DFT results

Calculations on the (001) facet of Mg-Pt-Ag compound Mg6Pt5Ag in P2/m (20.5 Å thick film) with r2SCAN yield a DOS near EF (about ±0.2 eV) of 0.264 states/eV per atom.

With HSE06, we obtain for Sr2MgZn in R3m a calculated VBM–CBM gap of 0.00 eV.

With HSE06, we obtain for Ge substituting for In (site 2 of 2) in In4Ga2P3Sb3 in P1 (1 in 8) a calculated gap between the highest occupied and lowest unoccupied levels of 0.000 eV.

Calculations on a (100)-oriented slab of Nb-Pd compound NbPd (around 9 Å in thickness, indices relative to the ordered structure's axes, outermost Nb exchanged for Hf) with PBEsol yield a calculated VBM–CBM gap of 0.00 eV.

Calculations on Al incorporated on the Ga sublattice (AlGa) in TiNbGaC (titanium niobium gallium carbide) in P6_3mc (12.5% Al doping) with r2SCAN yield a DOS near EF (about ±0.4 eV) of 0.324 states/eV per atom.

Calculations on the (100) surface of ScZn2Ga2 in I4/mmm (5.9 Å film) with r2SCAN (remark: doubtful) yield a DOS near EF (about ±0.2 eV) of 0.804 states/eV per atom.

With rev-vdW-DF2, we obtain for Al incorporated on the Sn sublattice (AlSn) in FrSnBr3 (francium tin bromide) in Pm-3m (25% Al doping) (remark: doubtful) a calculated maximum bandgap in the neighbourhood of the Fermi energy of 0.445 eV.

With PBEsol, we obtain for the (100) surface of NbNi2Al5 in I4/mmm (3.9 Å film) a DOS near EF (about ±0.2 eV) of 0.551 states/eV per atom.

With PBEsol, we obtain for a (10-10)-oriented slab of Ti-Ir compound Ti4Ir3 (roughly 13 Å in thickness, outermost Ti sites occupied by Zr) an E_vac − EF of 3.46 eV.

Calculations on the (11-20) facet of Mo-Co-Ni compound MoCoNi in P3m1 (3.9 Å thick film) with PBEsol yield an E_vac − EF of 4.42 eV.

Calculations on Pd substituting for Pt in Mg4IrPtAl2 in P-6m2 (1 in 4) with HSE06 yield a substitution energy of 0.88 eV.

Calculations on Ag incorporated on the Pd sublattice (AgPd) in PdNi3GeSi3 in R3 (1 out of 4) with r2SCAN yield a DOS near EF (about ±0.4 eV) of 0.390 states/eV per atom.

With r2SCAN, we obtain for the (100) surface of Ga5N2P3 in Imm2 (3.6 Å film) a surface energy γ of 0.62 J/m^2.

Calculations on the neutral Zr vacancy (VZr) in Y3ZrO (yttrium zirconium oxide) in Pm-3m (40-atom simulation cell, with respect to the elemental phases) with HSE06 (remark: doubtful: it includes the strain energy of another functional's geometry) yield an E_f of 0.41 eV.

With HSE06, we obtain for the (100) facet of SrCaTe4 (strontium calcium telluride) in P4/nbm (13.7 Å thick film) a CBM depth below vacuum of 3.58 eV.

With HSE06, we obtain for NaGeP in P6_3mc a volume of 21.7 Å³ per atom.